Computed values

## SrAu2Ga2 (space group P4/nmm, #129)
LDA results
mean atomic volume: 20.4 Å^3/atom

## Sc4GeTe3 (space group Pm-3m, #221)
PBEsol results
Poisson's ratio (Voigt–Reuss–Hill average): 0.272
longitudinal wave speed cL in a polycrystal: 4.780 km/s
speed of sound (shear waves, polycrystal): 2.677 km/s
Debye temperature ΘD from the average sound velocity: 310.1 K

## TiSi2O6 (space group C2)
r2SCAN results
mean atomic volume: 14.3 Å^3/atom

## ordered In0.25Al0.75As0.5P0.5 (space group Pm, #6), at the lattice parameters of GaAl3As2P2
LAK results
theoretical minimum vertical band gap: 2.171 eV

## C10H6Se2 (space group P-1, #2)
PET-OMat-S (machine-learned potential) results
remark: doubtful: it includes the strain energy of another functional's geometry
ΔEf: 0.07 eV/atom

## Hf2TiSSe5 (space group P3m1, #156), (0001) biaxial strain, ε∥ = +1.5%, ε⊥ = 0
r2SCAN results
theoretical minimum vertical band gap: 0.430 eV

## ordered Al2Te1.5Se1.5 (space group Cm, #8), at the lattice parameters of Al4Te3S3
DSH results
theoretical energy band gap: 3.06 eV

## CrPtF6 (space group P-1, #2)
r2SCAN results
ΔEf: -2.18 eV/atom